Simulation summary

Task: estimate the r2SCAN+rVV10 with HSE06 band edges result for substitutional Ir on the Al site in GaAlSb2 (space group P-4m2, No. 115) (an ordered alloy) (remark: a lower state may be missing; unreliable, as a larger cell changes the relaxation energy greatly).
Answer: relaxation energy (electron capture at charge +1) 0.19 eV and mean phonon energy (electron capture at charge +1) 15 meV

Q: What does ωB97X-D3(BJ) give for gaseous Cu(dmae)2⁺ (singlet, cation of: bis(2-dimethylaminoethoxo)copper)?
A: The Hirshfeld charge on the Cu atom is 0.68 e and the Hirshfeld charge on each 2-dimethylaminoethoxo ligand is 0.16 e.

Q: What does r2SCAN+rVV10 give for SiH2Cl2 adsorbed on fluorinated α-Al2O3(0001), with 5.1 terminal F and 5.1 bridging F per nm² (coverage 0.73 per nm², reacted: split into SiH2Cl (on F) and Cl (on Al), 1 Si-Cl bond opened) (remark: not checked against measurements; other products may be lower)?
A: The reactive adsorption energy from the gas (negative if exothermic) is -1.02 eV.

Q: What does transition-state theory with Eckart tunneling on ωB97M-V//ωB97X-D3(BJ) give for the gas-phase abstraction Rh(EtCp)(chd) + OH → Rh(cyclo[C(CH2CH2)CHCHCHCH])(chd) + H2O (chd: 1,3-cyclohexadiene) (remark: not checked against measurements; overstated, as the saddle lies below the reactants)?
A: The log10 of the reaction probability per collision (100 °C, high-pressure limit) is -3.6, the log10 of the reaction probability per collision (200 °C, high-pressure limit) is -3.8, the log10 of the reaction probability per collision (300 °C, high-pressure limit) is -3.8 and the log10 of the reaction probability per collision (400 °C, high-pressure limit) is -3.9.

Q: What does r2SCAN+rVV10 give for hafnium-doped wurtzite ZnO (4.17% of the cation sites) with 4.17% compensating cation vacancies (stress-free, one quasi-random Zn44Hf2O48 cell, lowest unconstrained path found for polarization reversal in 48 formula units)?
A: The volume per cation site (at the transition state) is 22.69 Å³, the c/a ratio (at the transition state) is 1.324 and the calculated band gap (at the transition state) is 1.37 eV.

Q: What does DFT (r2SCAN) give for a Ga atom (bonded to 4 O; 3.72 Å from the defect) at an O vacancy holding two H (charge +2; as one H on metal and a hydroxyl; the missing O was bonded to 2 Ga and 1 Zn; nearest metals Ga at 1.9 Å, Ga at 1.9 Å, Ga at 2.9 Å, Zn at 3.0 Å and Zn at 3.3 Å) in gallium zinc oxide (amorphous, 1 Ga per 2 Zn) (remark: not checked against measurements; a learned potential made the glass; without the cell's charged background, about 0.2 eV higher per unit of positive charge; with the core hole its sign may differ)?
A: The initial-state Ga 1s binding-energy shift (relative to its element's mean in the defect-free film) is 0.36 eV and the initial-state Ga 1s binding-energy shift (relative to the same atom without the defect) is 0.13 eV.

Task: estimate the r2SCAN on r2SCAN+rVV10 geometries result for 2H-MoSe2 (P63/mmc) with F on 6.25% of the Se sites (2.0×10²¹ cm⁻³) (bulk layered crystal, periodic array of neutral dopants, at the undoped r2SCAN+rVV10 lattice, site symmetry m, no spin-orbit coupling) (remark: not checked against measurements; another form is close in energy, and other methods may prefer it).
Answer: share of the conduction band edge on F 2.3 % and spin splitting of the conduction band edge (minority minus majority) 0.044 eV

Q: What does DFT (r2SCAN) give for an O atom (bonded to 3 Ga; 2.73 Å from the defect) at an O vacancy holding one H (charge -1; as H on metal; the missing O was bonded to 2 Ga and 1 Zn; nearest metals Ga at 1.6 Å, Ga at 1.6 Å, Zn at 2.3 Å, Ga at 2.9 Å and Ga at 3.1 Å) in amorphous Ga-Zn oxide (Ga:Zn = 5:1) (remark: not checked against measurements; a learned potential made the glass; metals trap two of the electrons; without the cell's charged background, about 0.2 eV higher per unit of positive charge; with the core hole its sign may differ)?
A: The initial-state O 1s binding-energy shift (relative to its element's mean in the defect-free film) is -0.44 eV and the initial-state O 1s binding-energy shift (relative to the same atom without the defect) is -0.13 eV.

Q: What does PBEsol on rescaled r2SCAN geometries give for a freestanding (010) thin film (t = 1.17 nm) of nickel monosilicide (space group Pnma, No. 62) (7 atomic layers, with 3.5 Cl atoms/nm² adsorbed in an ordered layer on the top face) (remark: not checked against measurements)?
A: The adsorption energy per Cl atom (against ½ Cl2, negative if bound, without zero-point energy) is -2.11 eV.

Q: What does rev-vdW-DF2 give for an ordered monolayer of the sulfonic acid C4H10O3S (R-SO3H → RSO3* + H*, R = butyl, H* on a surface anion) on pristine RuO2(110) (5.1 molecules per nm², 2 per cell) (remark: not checked against measurements; r2SCAN+rVV10's magnetism here may be an artefact)?
A: The work function of the uncoated surface is 5.68 eV.

Task: estimate the HSE06 at r2SCAN's lattice result for a pair made of the H interstitial and a Sn vacancy in romarchite (tin monoxide) (charge -1, C1 but nearly Cs symmetry, local vibrational mode: the 3rd highest of 3, a bend or wag of H across its bond to O).
Answer: harmonic wavenumber 723 cm-1

Q: What does DD-r2SCAN give for a pair made of substitutional Ti on the Hf site and substitutional Al on the Si site in zircon-type hafnium silicate (in its lowest form at each charge) (remark: the supercell may bias an open shell's anisotropy; not checked against measurements)?
A: The lowest principal value of the elastic dipole (positive if it expands the crystal) (charge 0) is -7.9 eV, the middle principal value of the elastic dipole (positive if it expands the crystal) (charge 0) is -0.7 eV and the highest principal value of the elastic dipole (positive if it expands the crystal) (charge 0) is 4.6 eV.

Task: estimate the PBEsol on r2SCAN geometries result for an extra Ag atom in amorphous HfSiO4 (charge +1, Fermi level at mid-gap, mean over cells' lowest sites) (remark: not checked against measurements; a learned potential made the glass).
Answer: solution energy (against bulk Ag) 1.07 eV and solution energy (against a free Ag atom) -2.01 eV

Task: estimate the PBEsol on r2SCAN geometries result for Mg migration by the vacancy mechanism in TiB2 (space group P6/mmm) (on Ti's site, paired with a vacancy of Ti, rich limits set by the pure elements or spontaneous vacancies, ignoring other compounds) (remark: the same calculation in r2SCAN missed its lab check; may not be converged with the cell's size; diffusion in real samples may be far faster).
Answer: activation energy of diffusion with equilibrium vacancies (Ti-rich) 11.59 eV and activation energy of diffusion with equilibrium vacancies (B-rich) 8.20 eV

Task: estimate the binary-encounter-Bethe (BEB) theory on G0W0 levels//ωB97X-D3(BJ) result for gaseous ZnMeBr (name: bromo(methyl)zinc) (remark: not checked against measurements).
Answer: electron energy at the peak of the ionization cross section 71 eV

Q: What does DFT (r2SCAN) give for a pair made of substitutional Mg on the Ga site and substitutional Li on the Ga site in gallium nitride (charge -1, C1 but nearly Cs symmetry, local vibrational mode: the 4th highest of 5, in a phonon gap)?
A: The angle of the motion from the c axis (for the defect's Li) is 74 degrees.

Task: estimate the r2SCAN with half a core hole result for an O atom (neighbours Ga at 1.87 Å (which has 4 O), Ga at 1.91 Å (4 O), Zn at 2.02 Å (4 O)) in amorphous Ga-Zn oxide (Ga:Zn = 2:1) (defect-free, quenched sample 8, 1 eV broadening, energy scale calibrated to ZnO's measured peak) (remark: such values missed their lab check; a learned potential made the glass).
Answer: onset of the O K-edge absorption (where the cross-section reaches 0.25 Mb) 532.41 eV, centroid of the O K-edge absorption (over 528 to 548 eV) 538.88 eV, peak energy of the O K-edge absorption (1st of 3 peaks) 534.5 eV, peak energy of the O K-edge absorption (2nd of 3 peaks) 537.0 eV and peak energy of the O K-edge absorption (3rd of 3 peaks) 541.1 eV

Task: estimate the DD-r2SCAN result for La on Hf's site next to W on Hf's site in HfZrO4 (space group Pc) (an ordered alloy, in its lowest form at each charge) (remark: not checked against measurements).
Answer: relaxation volume (charge -1, Fermi level at the valence band top) 12.5 Å³ and relaxation volume (charge -1, Fermi level at the conduction band bottom) 10.3 Å³

Task: estimate the DD-PBE0 result for a substitutional fluorine impurity (F_O) in amorphous In-Ga-Zn-O of composition In:Ga:Zn = 1:4:1 (at an O site originally bonded to Ga at 1.87 Å, Ga at 2.10 Å, In at 2.18 Å) (remark: a learned potential made the glass; not checked against measurements; one site in one model; one of its charges may have a lower form).
Answer: transition level below conduction band (+1/-1) -0.60 eV

Task: estimate the RPBE//rev-vdW-DF2 result for SiH2I2(ads) → SiHI2(ads) + H(ads) on Si-terminated PtSi(011), axes b < a < c, at an I precoverage of 6.3 nm⁻² (1.58 nm² cell) (remark: the surface itself rearranges; the reactant is unbound in this method, so this means little).
Answer: activation barrier from the adsorbed reactant 3.21 eV

Q: What does RPBE//rev-vdW-DF2 give for the surface reaction RhCl3* ⟶ RhCl2* + Cl* over Si-terminated MnP-type RhSi (011) (b < a < c) bearing 12.6 Si per nm² of precoverage (1.58 nm² cell) (remark: the surface itself rearranges; the layer rearranges into a higher form than its reference, and a lower one may exist; it may split as it lands; the search may have missed a lower arrangement of the layer; only an estimate, as no saddle converged)?
A: The activation barrier from the adsorbed reactant is 0.45 eV.

Task: estimate the hybrid DFT (HSE06) result for substitutional Ba on the Al site in InAlP2 (space group P-4m2, No. 115) (with the pure elements as reservoirs) (remark: not checked against measurements).
Answer: formation energy with Fermi level in mid gap 1.62 eV, most stable charge with Fermi level in mid gap -1 e, formation energy with Fermi level at valence band top (charge +2) 1.85 eV, formation energy with Fermi level at valence band top (charge 0) 2.08 eV and formation energy with Fermi level at valence band top (charge -1) 2.75 eV

Task: estimate the DFT (r2SCAN) result for one impact of a neutral 25 eV Ar atom on α-quartz SiO2(0001), 9.7 geminal silanols/nm², after OH → Cl exchange of 6.3 per nm² (incident along the normal, on a line that passes 1.52 Å from Cl 0.7 Å above the top and 1.33 Å from O 2.2 Å below the top, slab at 0 K, at the moment of the greatest force on the projectile) (remark: not checked against measurements; one trajectory, not a mean).
Answer: potential energy (relative to the slab at rest and the projectile far away) 10.15 eV

Q: What does DFT (r2SCAN) give for a Si•(O₂Si) dangling bond near the Si(001)/SiO2 boundary in interface model 2 (0.9 Å into the amorphous SiO2 from interface 1, total charge 0, reaction: Si-H + H2S → Si-SH + H2) (remark: one path at one site in one model; only H's modes are counted; not checked against measurements)?
A: The zero-point correction to the forward barrier (with hydrogen) is -0.115 eV, the zero-point correction to the forward barrier (with deuterium) is -0.081 eV, the zero-point correction to the reverse barrier (with hydrogen) is -0.084 eV, the zero-point correction to the reverse barrier (with deuterium) is -0.059 eV, the zero-point correction to the reaction energy (with hydrogen) is -0.031 eV and the zero-point correction to the reaction energy (with deuterium) is -0.022 eV.